## (110)-oriented CaCdIn4Se4S4 surface in F-43m
r²SCAN+rVV10 results
surface energy: 0.43 J m-2

## (100)-oriented KWO3 surface in Pn-3
r2SCAN meta-GGA results
remark: perhaps lowered by a distortion
surface energy: 0.73 J m-2

## BeZnAl2As2Te2 in P-421m, (001) surface
r2SCAN meta-GGA results
surface energy: 0.56 J m-2

## (111)-oriented ErCu4Au surface in F-43m
r2SCAN meta-GGA results
surface energy: 1.55 J m-2

## (010)-oriented CsAgTe surface in Cmcm
r²SCAN+rVV10 results
surface energy: 0.30 J m-2

## (114)-oriented HfNi3 surface in I4/mmm, spin polarization neglected
r2SCAN meta-GGA results
surface energy: 2.47 J m-2

## (010)-oriented Y6Ni3Rh3Bi4Sb2 surface in Pmm2, spin polarization neglected
r2SCAN meta-GGA results
surface energy: 1.08 J m-2

## CuGeSbTe in R3m, (0001) surface
r²SCAN+rVV10 results
surface energy: 0.43 J m-2